Compound  Symmetry  Case  Functional  Remark  Result  observed
1T-SnSe2  P-3m1  sheet, 1 layer  DFT (LDA)  -  electron affinity χ 5.44 eV  SnSe2 (P-3m1): electron affinity 5.18 eV (n-type)
tetragonal cadmium (Cd)  I4/mmm  (001) face, d_slab = 4.3 Å  DFT (LDA)  doubtful: it includes the strain energy of another functional's geometry  surface energy γ 0.99 J/m2  Cd (phase not stated): mean surface energy 0.67 J/m² (573 K)
Pt2GeSi  Pmc21  -  DFT (PBE)  -  formation enthalpy -0.55 eV per atom  -
alpha-nickel(II) sulfide  P63/mmc  (10-10) face, d_slab = 11.8 Å  vdW-DF-C09  -  surface energy γ 1.02 J/m2  -
monoclinic GST (Ge2Sb2Te5)  Cm  -  PET-MAD-S 1.6 (machine-learned potential)  -  volume per atom 31.9 Å3/atom  -
orthorhombic Sr6SiGeO2  Imm2  -  MACE-MPA-0+D3(BJ) (machine-learned potential)  -  isotropic shear modulus μ (Hill approximation) 28.41 GPa; E_Hill 72.94 GPa  -
hexagonal Ba3SSe2  P-6m2  neutral vacancy on the barium sublattice (VBa) (site 2 of 4), 36 atoms/cell  DFT (PBE)  -  avg. 1NN radial relaxation around the defect (+ outward, − inward) 0.201 Å; max. displacement of host atoms 0.330 Å  -
HfTiN2  P2/m  neutral Hf vacancy (site 2 of 2), 24-atom cell  DFT (PBE)  -  average DOS within approximately ±0.4 eV of the Fermi level 0.318 states/eV per atom  -
monoclinic YScTa2O8 (yttrium scandium tantalum oxide)  P2  -  MACE-MPA-0 (machine-learned potential)  -  isotropic shear modulus μ (Hill approximation) 53.10 GPa; E_Hill 141.9 GPa; max. Γ phonon freq. (computed cell) 791.0 1/cm; mixing enthalpy with respect to P2/c YTaO4 and P2/c ScTaO4 14.49 meV/atom; VRH Poisson's ratio 0.336; polycrystalline P-wave velocity 5.608 km s⁻¹  -
zinc-blende boron phosphide  F-43m  -  DFT (LDA)  doubtful  low-frequency dielectric constant 9.3  static permittivity 11 (zincblende, 300 K)
hexagonal CdZnS2 (cadmium zinc sulfide)  P63mc  (10-10) face, d_slab = 10.4 Å  PW91  -  electron affinity χ 4.57 eV  -
monoclinic ZrO2  P21/c  -  PBE0  -  calculated maximum gap around the Fermi energy 5.974 eV; calculated gap between the highest occupied and lowest unoccupied levels 5.974 eV  band gap 5.83 eV (monoclinic, direct)
rock-salt nickel oxide  -  (001) face, d_slab = 12.3 Å  PBEsol+U  doubtful  average DOS within approximately ±0.2 eV of the Fermi level 0.819 states/eV per atom  -
rhombohedral boron nitride  -  2D sheet, thickness of 3 layers  HSE06@PBE  doubtful  IP 6.41 eV  -
trigonal Cd2SSe  P3m1  (11-20) face, d_slab = 4.3 Å  DFT (PBE)  -  IP 6.03 eV  -
rhombohedral In2SeS  R3m  2D sheet, thickness of 4 layers  DFT (LDA)  doubtful  IP 5.71 eV  -
Al3Co intermetallic  -  thin film exposing the (111) face, t ≈ 11 Å, outermost Al atoms replaced with In  DFT (LDA)  doubtful  average DOS within approximately ±0.2 eV of the Fermi level 0.470 states/eV per atom  -
D022 titanium trialuminide  -  (100) face, d_slab = 11.5 Å  MACE-MPA-0 (machine-learned potential)  -  surface energy γ 1.76 J/m2  -
zinc-blende AlP  F-43m  -  MS2  doubtful: it includes the strain energy of another functional's geometry  formation enthalpy -0.77 eV per atom  formation enthalpy -39.3 kcal/mol (298 K)
Ca6Cu3Al19Sn2  Cmm2  middle pair  DFT (r2SCAN)  -  average DOS within approximately ±0.4 eV of the Fermi level 0.254 states/eV per atom  -
trigonal InGaAlAs3 (indium gallium aluminum arsenide)  P3m1  -  DFT (PBE)  -  calculated Eg^dir 0.251 eV  -
ilmenite-type cadmium metastannate  -  (0001) face, d_slab = 15.0 Å  DFT (PBE)  -  IP 6.36 eV  -
trigonal Cs2NaBr3 (cesium sodium bromide)  P-3m1  (11-20) face, d_slab = 4.7 Å  HSE06@PBE  -  calculated Eg^dir 5.166 eV  -
trigonal Sc6In2GaN9 (scandium indium gallium nitride)  P-31m  neutral vacancy on the nitrogen sublattice (VN) (site 1 of 3), 36 atoms/cell  DFT (PBEsol)  -  calculated maximum gap around the Fermi energy 0.596 eV; calculated gap between the highest occupied and lowest unoccupied levels 0.000 eV  -